Simulation summary

Na4Au2O in I4/mmm; DFT-r2SCAN; rigidity modulus: 23 GPa; elastic modulus: 59 GPa
YGe3 in Cmcm; DFT-r2SCAN; rigidity modulus: 58 GPa; elastic modulus: 140 GPa
Cd3Ag in P6_3/mmc; DFT-r2SCAN; rigidity modulus: 26 GPa; elastic modulus: 70 GPa
FeRbCs2F6 in Fm-3m; r2SCAN+U; rigidity modulus: 16 GPa; elastic modulus: 42 GPa